Calculated properties

Formula	Case	Theory	Remark	Result
HF(ads) on (Al,Ir)-terminated IrAl(110) with F preadsorbed at 11.7 nm⁻²	lateral cell area: 1.02 nm²	rev-vdW-DF2	the surface itself rearranges; the layer rearranges into a lower form than its reference; may include a further rebuilding of the surface	shortest interfacial F–Al bond, adsorbate F to surface Al 1.99 Å; F–H bond distance in the adsorbate 1.02 Å
RhF$_6$ on Al-precovered Rh(111) (11.9 Al/nm²)	lateral cell area: 1.01 nm²	rev-vdW-DF2	it may split as it lands; the search may have missed a lower arrangement of the layer	shortest interfacial F–Al bond, adsorbate F to surface Al 1.71 Å; maximum Rh–F bond distance in the adsorbate 2.21 Å